Calculated properties

When Tc (P63/mmc) is measured, the bulk modulus is 281 GPa (hcp, polycrystal, 298 K).
Q: What does r2SCAN give for hcp Tc [P63/mmc]?
A: The bulk modulus B is 319 GPa.

In the lab, MnSiO3 (P21/c) shows a bulk modulus of 102 GPa (clinopyroxene P21/c).
Task: estimate the MS2 result for MnSiO3 [P21/c].
Answer: bulk modulus B 93 GPa